First-principles data

α-quartz SiO2 (#154), phosphorus-for-silicon substitution neighboring a sulfur-for-oxygen substitution, q = 0, S = 1/2, approximately C1 symmetry by r²SCAN on HSE06 geometries (remark: this charge is never the stable one) -> integrated spin density summed over all O sites 0.24 electrons, integrated spin density summed over all P sites 0.41 electrons, integrated spin density summed over all S sites 0.34 electrons, integrated spin density summed over all Si sites 0.02 electrons